When the aqueous cleavage of the B-N bond of B(NH2)2-NHB(NH2)2 (a cluster model of boron nitride) by water (helped by H3PO4) (3 further explicit waters, etchant at 1 mol/L, a second alternative to the lowest path found, associative path) is calculated with PBE0-D3(BJ)/SMD//B3LYP-D4 (remark: this method missed its lab check), the Gibbs free energy barrier at 25 °C (largest rise from the reactants or any preceding minimum) is 63.6 kJ mol⁻¹.

When the reaction Si-OH + HBr → Si-Br + H2O of one molecule with one Si-OH bond in a-SiO₂ with OH:Si = 1:6 (Si₃₆O₇₅H₆ cell) (single typical site, bond length 1.61 Å, target Si coordination: 4 O, leaving O coordination: 1 H and 1 Si, angle to the bond at O: 120°) is calculated with r2SCAN+rVV10 (remark: this method missed its lab check on reaction energies; the glass is a bond-switching model), the energy of reaction (referenced to the free gas and pristine glass, with the byproduct desorbed to the gas phase, negative when favorable) is 0.44 eV.

When the reaction Si-O + HBr → Si-Br + H-O of one molecule with one Si-O bond in amorphous MgSiO₃ network (once reacted, for a typical 1.62 Å bond whose attacked Si has 4 O neighbours and whose leaving O has 1 Si and 2 Mg neighbours at 100° and 141° to the bond) is calculated with r2SCAN+rVV10 (remark: a learned potential made the glass; other bonds change too; the molecule falls apart with no barrier; the attacked bond doesn't fully break), the attacked-Si Bader charge is 3.18 e, the Bader charge q(O) of the leaving atom is -1.51 e, the atoms-in-molecules (AIM) net charge of the molecule's bromine is -0.77 e and the Bader charge of the transferred hydrogen is 0.63 e.

We ran HSE06 on r2SCAN+rVV10 geometries on a van der Waals homobilayer of CdCl₂ (twist angle θ = 0°, AbC BcA stacking) (atomic planes listed from the bottom, A/B/C for anions and a/b/c for cations) (remark: not checked against measurements) and found that its Γ-point valence band edge referenced to the upper vacuum level is -8.890 eV, its layer 1 contribution to the VBM (layers counted from the bottom) is 50 %, its layer 2 contribution to the VBM (layers counted from the bottom) is 50 %, its zone-center conduction-band minimum (CBM) measured from the upper-surface vacuum level is -3.670 eV, its wavefunction weight on layer 1 from the bottom at the conduction band edge Ec is 50 % and its wavefunction weight on layer 2 from the bottom at the conduction band edge Ec is 50 %.

When the aqueous equilibrium [As(C6H4O2)(OH)4]⁻ + C6H6O2 ⇌ [As(C6H4O2)2(OH)2]⁻ + 2 H2O (ligand, in any protonation state: catecholate) is calculated with PBE0-D3(BJ)/SMD//B3LYP-D4 with 12 explicit outer waters (remark: not checked against measurements, and ωB97M-V/SMD's mean absolute error on binding constants is 2.5 log units), the common logarithm of the reaction equilibrium constant at 25 °C is 6.3.

We ran r2SCAN molecular dynamics on the recoil ejection of F from the surface of rearranged form of amorphous InGaZnO4 with OH, then modified (added HF: 5.2 per nm²) (kick along the outward normal to the F atom, which has 1 F-Zn bond to the surface and lies 0.69 Å below the highest atom, 1.16 nm² cell at 0 K, one trajectory after a recoil of 6.383 eV) (remark: the fragment may still share charge with the slab where its flight was stopped; a learned potential made the glass) and found that its E_kin,⊥ of the F atom at 6.78 fs is 5.90 eV, its E_kin,⊥ of the F atom at 13.95 fs is 5.15 eV, its E_kin,⊥ of the F atom at 20.32 fs is 4.58 eV, its E_kin,⊥ of the F atom at 28.45 fs is 3.89 eV, its E_kin,⊥ of the F atom at 37.25 fs is 3.13 eV and its E_kin,⊥ of the F atom at 46.25 fs is 2.52 eV.

When the reaction ZnEt2 → ZnEt* + Et* (dissociative adsorption) on bare monoclinic ZrO2(-111) (1.33 nm² cell) is calculated with r2SCAN+rVV10 (remark: not checked against measurements), the adsorption energy E_ads of the reactant (negative = exothermic) is -1.59 eV, the final-state energy referenced to the separated reactants is -0.97 eV and the energy of reaction from the separated reactants to the product, minimized over the sites tried is -1.13 eV.

We ran r2SCAN-D4//ωB97X-D3(BJ) on the gas-phase dissociative ionization e⁻ + V(SMe)4 → V(SMe)3 + SMe⁺ (rearranged) + 2 e⁻ (remark: not checked against measurements) and found that its thermochemical onset at 0 K is 10.89 eV.

We ran rev-vdW-DF2 on the band of the bend of CH bonded to two O (the lower in wavenumber of 2 such; one mode per cell) at the reacting site after the step O-HfCl3* + HCOOH → O-HfCl2(O2CH)* + HCl (earlier: HfCl4 binds at O-H and loses Cl as HCl) on hydroxylated α-cristobalite SiO₂(101) (single silanols, 4.9 OH/nm²) (1.6 nm² supercell) (remark: not checked against measurements; the product may have lower forms) and found that its IIR per cell (E ⊥ surface) is 0.3 km/mol.

We ran HISS on a pair made of Be incorporated on the Ga sublattice and Zn incorporated on the Ga sublattice in hexagonal gallium nitride (total magnetic moment 1 μB for q = +1 and 0 μB for q = 0) (remark: one charge is never the lowest (negative U); such values missed their lab check) and found that its vertical optical emission energy, conduction band to defect, charge +1 before capture is 1.82 eV and its Franck-Condon photoionization energy for hole release from charge +1 is 2.23 eV.

When single-layer GaSe-structured InS atop a polar single layer of α-In₂Se₃-structured Ga₂Se₃ (1×1 on 1×1 supercell, polar layer strained to match, its dipole pointing toward the GaSe-type InS on its fourfold side) is calculated with HSE06 on r2SCAN+rVV10 geometries (remark: not checked against measurements), the valence band maximum at 0.33 of the way from Γ to M relative to the upper vacuum level is -5.534 eV, the layer 1 contribution to the VBM (layers counted from the bottom) is 100 %, the layer 2 contribution to the VBM (layers counted from the bottom) is 0.00 %, the zone-center conduction-band minimum (CBM) measured from the upper-surface vacuum level is -4.269 eV, the wavefunction weight on layer 1 from the bottom at the conduction band edge Ec is 24 % and the wavefunction weight on layer 2 from the bottom at the conduction band edge Ec is 76 %.

We ran DFT-r2SCAN on a Zn atom (bonded to 4 O; 2.52 Å from the defect) at interstitial H (charge -1; as a hydroxyl; nearest metals Ga at 2.5 Å, Zn at 2.5 Å, Ga at 2.6 Å, Ga at 2.7 Å and Ga at 2.9 Å) in amorphous Ga-Zn oxide (Ga:Zn = 5:1) (remark: not checked against measurements; a learned potential made the glass; metals trap two of the electrons; without the cell's charged background, about 0.2 eV higher per unit of positive charge; with the core hole its sign may differ) and found that its initial-state Zn 1s core-level binding energy shift relative to the Zn average in the defect-free film is 0.04 eV and its initial-state ΔBE(Zn 1s) vs. the same atom without the defect is 0.07 eV.

When the gas-phase reaction MoO2Br2 + Si(NH2)(OSiH3)3 → MoO(OSi(OSiH3)3)(NH2)Br2 (second reactant: a molecular model of an amino group on oxide; surface modeled: silicon oxynitride) is calculated with PW6B95-D3(BJ)//ωB97X-D3(BJ) (remark: not checked against measurements; another of the model's groups binds in the highest saddle, which may lie too low), the 298 K activation enthalpy for the singlet channel measured from the separated-reactant asymptote is -8.0 kJ mol⁻¹.

We ran DFT-r2SCAN on interstitial H near the interface of amorphous Al2O3 on amorphous Si3N4 (2.3 Å into the amorphous Si3N4 from interface 2, bonded to 1 N at charge +1, bonded to 1 Si at charge -1) (remark: one site in one model; shallow levels aren't counted) and found that its stable charge state at the VBM of amorphous Si₃N₄ is 1 e and its q(EF = E_CBM), a-Si₃N₄ is -1 e.

We ran ωB97M-V/SMD//B3LYP-D4 on the aqueous oxidation of the Si-Sb bond of SiH2(OH)-SbH2 (a cluster model of antimony-doped silicon) by H2O2 with F⁻ (3 extra explicit water molecules, etchant 1 M with components pre-complexed, non-lowest alternative, multi-step oxidation) (remark: this method missed its lab check; a structure keeps a stray imaginary mode) and found that its Gibbs free energy barrier at 25 °C (largest rise from the reactants or any preceding minimum) is 78.1 kJ mol⁻¹.

When Ni(tmeda)(CH3)Cl adsorbed on Al-terminated Ni2Al3(10-11) (tmeda: tetramethylethylenediamine) is calculated with rev-vdW-DF2 (remark: a bond is so stretched that an adsorbate may be little more than its pieces), the d_min(Ni–Al), adsorbate Ni to surface Al is 2.35 Å, the d_min(C–Al), adsorbate C to surface Al is 2.06 Å, the d_min(N–Al), adsorbate N to surface Al is 2.27 Å, the d_min(Cl–Al), adsorbate Cl to surface Al is 2.39 Å, the Ni–N bond length in the adsorbate is 2.22 Å and the length of the longest C-N bond within the adsorbed species is 1.50 Å.

We ran PBEsol on HSE06 geometries on a pair made of Ti incorporated on the Al sublattice and a H interstitial in wurtzite aluminum nitride (charge -2, spin 1, about Cs symmetry, nucleus: Al with 4 N at 1.82 to 1.91 Å, 3.07 Å from the atom with the most spin, mean of 2 alike) (remark: the isotropic part lacks core polarization) and found that its isotropic ²⁷Al HFCC is 13.8 MHz and its ²⁷Al anisotropic hyperfine constant b (A∥ = a + 2b) is 0.49 MHz.

We ran r2SCAN+rVV10//rev-vdW-DF2 on the loss of one H atom from adsorbed HCOOH to the Ir(111) surface, leaving COOH* and H*, at a CH₂CHCH₂ precoverage of 2.9 per nm² (1.03 nm² surface supercell) (remark: the same calculation in rev-vdW-DF2 missed its lab check on clean surfaces' barriers; any barrier to entering the layer is left out) and found that its apparent activation barrier, referenced to the gas-phase reactant is -0.16 eV.

We ran r2SCAN+rVV10 on the etch step (*Si)(*SiF)SiF2 + F(g) → (*Si)SiF3 + *SiF• (F• breaking the Si-Si chain bond; once the site has reacted with 1 F2) on Si(110) surface with each topmost Si atom bonded to one F atom (1.25 nm² supercell) and found that its ΔZPE_rxn (separated reactants → product) is 0.07 eV.

When a pair made of F incorporated on the O sublattice and Zr incorporated on the La sublattice in hexagonal lanthanum oxide (P-3m1) (charge +1, spin 1/2, on the O site with 6 La at a mean 2.73 Å, about C1 symmetry, nucleus: La with 6 O at 2.32 to 2.66 Å and 1 F at 2.76 Å, 4.08 Å from the atom with the most spin) is calculated with r2SCAN on HSE06 geometries (remark: hardly checked against measurements for such a metal; the isotropic part lacks core polarization), the ¹³⁹La isotropic hyperfine coupling constant is 11.4 MHz and the b(¹³⁹La) (A∥ = a_iso + 2b) is 0.81 MHz.

When a Ge dangling bond with mixed back-bonding (two Si, one Ge) near SiO₂-covered relaxed Si₀.₂₅Ge₀.₇₅(001) (0.9 Å into the Si0.25Ge0.75 from interface 1, total charge 0, reaction: Ge-H + H2O → Ge-OH + H2) is calculated with DFT-r2SCAN (remark: one path at one site in one model; an end point may not be fully relaxed; the reactants have a lower arrangement; not checked against measurements), the energy of the reaction's starting structure, taking the isolated uncharged passivated site plus H₂O in vacuum as zero is -0.19 eV.

When an O atom (bonded to 4 Zn; 3.49 Å from the defect) at interstitial H (charge +1; as a hydroxyl; nearest metals Ga at 2.5 Å, Zn at 2.6 Å, Zn at 2.9 Å, Zn at 2.9 Å and Zn at 3.0 Å) in amorphous oxide of Ga and Zn in the atomic ratio 1:5 is calculated with HSE06 on r2SCAN geometries (remark: such values missed their lab check; a learned potential made the glass), the ¹⁷O quadrupole coupling constant (C_Q) is 2.14 MHz.

When the reaction AlH3(N(CH3)3)* → AlH3* + N(CH3)3* on Al/Sc-terminated Al3Sc(111) precovered with 5.2 I per nm² (1.16 nm² surface supercell) is calculated with harmonic transition-state theory on optB88-vdW//rev-vdW-DF2 (remark: the same calculation in rev-vdW-DF2 missed its lab check on clean surfaces' barriers; no saddle was found on the path; may be too fast, as any rise to the separated fragments isn't counted), the log10 of the reactive sticking coefficient at 300 °C, neglecting site blocking by the layer is -2.7.

We ran DFT-r2SCAN on an extra Co atom in amorphous La2Hf2O7 (charge -1, Fermi level at mid-gap, mean over cells' lowest sites) (remark: not checked against measurements; a learned potential made the glass) and found that its solution energy relative to bulk Co is 3.56 eV and its solution energy referenced to the isolated Co atom is -1.06 eV.